First-principles data

r2SCAN with independent particles and HSE06's gap run on PtGeS in Pca21, gap: HSE06, wavelength: 589, thickness: 500 finished: difference in optical absorption threshold between polarizations = 0.00 eV, absorption coefficient at 589 nm = 10.14 per μm, maximum theoretical power conversion efficiency (PCE) of a solar absorber layer 500 nm thick = 15.1 %, electronic contribution to the relative permittivity at the independent-particle level = 14.77
DFT (r2SCAN) run on LuNiO3 in Pnma, (010) surface finished: E_surf = 1.62 J/m²
DFT (r2SCAN) run on Nd3Cu2Ga3 in Cmcm finished: compression modulus = 66 GPa
r2SCAN+U run on Mg7NiO8 in P4/mmm finished: energy to create one oxygen vacancy on a crystal facet = 6.23 eV
DFT (r2SCAN) run on Ca3Rh4Sn4 in I-43m finished: ρ = 6.57 g/cm^3, decomposition energy (negative if stable) = 19 meV/atom, atomisation energy per atom = 4.42 eV atom⁻¹, DOS at the Fermi level = 0.41 per eV per atom
DD-r2SCANH with spin-orbit coupling run on inverse spinel magnesium indium oxide in Imma finished: computed bandgap energy = 4.06 eV
the study of a magnetic slab (r2SCAN) run on BaMn2Ru4O11 in C2/c finished: surface enhancement of the magnetic moment of the most magnetic element = -0.17 μB
DFT (r2SCAN) run on ZrTc2 in P63/mmc, (11-23) surface finished: E_surf = 2.74 J/m²
r2SCAN+U run on AgMnVO4(101) surface in Pnma finished: ΔE_H* (anion site) = -0.03 eV
DFT (r2SCAN) run on Y4Ti3GeO14 in R-3m finished: volume per atom = 11.5 Å3/atom
DFT (r2SCAN) run on TiW7(102) surface in P4/mmm finished: E_surf = 3.67 J/m²
the study of a defect in DD-RSH-CAM (with r2SCAN+rVV10's lattice and size correction) run on Te6O11Cl2 in Cmcm, O vacancy finished: DD-RSH-CAM depth of the defect's deepest level from the nearer band edge = 2.22 eV, anion vacancy donor level below the conduction band minimum (DD-RSH-CAM) = 2.75 eV
DFT (r2SCAN) run on NdMn4Si2 in P42/mnm, (110) surface finished: E_surf = 1.60 J/m²
r2SCAN+rVV10 run on Cs6SeCl4 in R-3c finished: volume per atom = 41.9 Å3/atom
r2SCAN+rVV10 run on dibromodichlorosilane (SiBr2Cl2) in C2/c finished: volume per atom = 30.4 Å3/atom
DFT (r2SCAN) run on Y6Te2S3 in C2/m finished: ρ = 5.13 g/cm^3, decomposition energy (negative if stable) = 75 meV/atom, atomisation energy per atom = 5.22 eV atom⁻¹, DOS at the Fermi level = 0.33 per eV per atom